First-principles data

* dissociative attachment of a free electron to GeOF (gas phase, products GeF⁻ and O): ωB97M-V//ωB97X-D3(BJ) (remark: not checked against measurements) 0 K thermochemical limit for the reaction 3.03 eV
* non-crystalline InGaZnO4, O atom (bonded to 2 Ga and 1 Zn; 2.96 Å from the defect) at an O vacancy holding one H (charge +1; as H on metal; the missing O was bonded to 1 In, 1 Ga and 2 Zn; nearest metals Ga at 1.9 Å, In at 2.3 Å, Zn at 2.6 Å, Zn at 3.1 Å and In at 3.6 Å): DFT (r2SCAN) (remark: not checked against measurements; a learned potential made the glass; includes a lasting rearrangement of the glass; without the cell's charged background, about 0.2 eV higher per unit of positive charge; with the core hole its sign may differ) O 1s BE shift (initial state only) vs. mean O BE of the defect-free film -0.05 eV, initial-state oxygen 1s core-electron binding energy minus that of the same atom without the defect -0.25 eV
* gas-phase reaction NbCl5 + NH3 → NbCl4(NH2) + HCl: transition-state theory on CCSD(T)//PBE0-D3(BJ) (remark: not checked against measurements; the barrier from the reactants' complex may be much higher) log10 of the pseudo-first-order rate coefficient (s⁻¹) at 200 °C under 100 Pa of the co-reactant -0.7, log10 of the pseudo-first-order rate coefficient (s⁻¹) at 300 °C under 100 Pa of the co-reactant 0.0, log10 of the pseudo-first-order rate coefficient (s⁻¹) at 400 °C under 100 Pa of the co-reactant 0.4
* the gas-phase reaction Si(OEt)4 → Si(OH)(OEt)3 + C2H4: CCSD(T)//PBE0-D3(BJ) (remark: not checked against measurements) one-step enthalpy of the transition state relative to the reactants at 298 K 265.6 kJ mol⁻¹
* clean Mo(110), F atom (in F3Si; bonded to Si) of reacted SiF4 (split into F3Si (on Mo) and F (on Mo)), coverage 0.89 × 10¹⁴ cm⁻²: r2SCAN+rVV10 (remark: other products may be lower) length of the F–Si bond 1.59 Å, perpendicular height above the outermost heavy atom of the adsorbate-free substrate 3.6 Å
* polar o-HfO2 co-doped on the cation sublattice with Y (6.25%) and Nb (6.25%), no applied stress, Hf28Y2Nb2O64 quasirandom supercell (one configuration), homogeneous reversal via polar-spacer layer interchange: DFT-PBEsol (remark: the same calculation in r2SCAN+rVV10 missed its lab check; another path to the same state is lower; real films switch at far lower fields) intrinsic coercive field from the maximum slope of the switching path, forward 14.3 MV/cm, intrinsic coercive field from max. dE/dP along the path, backward switching 14.4 MV/cm
* fcc Ir Σ11 (113)[1-10] symmetric tilt GB with C at the boundary, interstitially segregated, 1.17 solute atoms per square nanometre: DFT (r2SCAN) d_min(C-Ir) 1.96 Å, carbon solute charge by Bader partitioning -0.60 e, change in grain boundary normal expansion with respect to the clean boundary 0.06 Å
* the gas-phase reaction GaMe2(SiCl3) → GaMe2 + SiCl3: r2SCAN-D4//PBE0-D3(BJ) (remark: not checked against measurements) ΔH_diss(298 K) of the bond 279.8 kJ mol⁻¹
* amorphous HfO2 with 6.7 OH per nm², bis(ethylcyclopentadienyl)ruthenium adsorbed on a full inhibitor layer of butanethiol (bound by BuSH + OH* → C4H9S* + H2O; 3.3 per nm²), 1.19 nm² cell: HSE06-D3(BJ)//r2SCAN+rVV10 (remark: not checked against measurements; one patch of a glass that a learned potential made) adsorption energy of the intact molecule, negative when bound -0.83 eV
* extra Ir atom in amorphous fluorosilicate glass (SiOF) with 7% F, charge state q = +2, electron chemical potential at midgap, average over the cells' most stable sites: DD-PBE0 on r2SCAN geometries (remark: not checked against measurements; the glass is a bond-switching model) solution energy with a gas-phase Ir atom as reference -0.01 eV
* wurtzite GaN(0001) capacitor with W-terminated WN(0001) electrodes under short-circuit boundary conditions, 8 cation planes thick, NiAs-type WN strained to fit the film, single domain: RPBE on r2SCAN+rVV10 geometries (remark: the same calculation in HSE06 missed its lab check; an interface reacted; carriers spilled into the film in r2SCAN+rVV10, so barriers and fields reflect a pinned band edge, not the interface; in GaN, electron barriers came out too high and hole barriers too low) n-type SBH (polarization away from the interface) -0.44 eV, electron Schottky barrier height with polarization pointing toward the interface 0.12 eV, depth of the valence-band maximum below the electrode Fermi level (P away from the interface) 2.44 eV, depth of the valence-band maximum below the electrode Fermi level (P toward the interface) 1.88 eV
* amorphous In-Ga-Zn oxide (In:Ga:Zn = 5:1:3), O atom (of a hydroxyl; neighbours In at 2.18 Å (which has 6 O), Zn at 2.20 Å (6 O), In at 2.25 Å (6 O); H at 0.978 Å; 0.98 Å from the defect) at interstitial H (charge +1; as a hydroxyl; nearest metals In at 2.6 Å, Zn at 2.6 Å, In at 2.6 Å, In at 2.6 Å and In at 2.7 Å), 1 eV broadening, energy scale calibrated to ZnO's measured peak: LAK with a full core hole on r2SCAN geometries (remark: such values missed their lab check; a learned potential made the glass) photon energy at which the O K-edge absorption cross section first reaches 0.25 Mb 533.54 eV, absorption-weighted mean photon energy ⟨E⟩ at the O K edge from 528 to 548 eV 539.19 eV, O K-edge NEXAFS peak position (1st of 2) 536.5 eV, E_peak (O K-edge XAS, 2nd of 2 peaks) 540.4 eV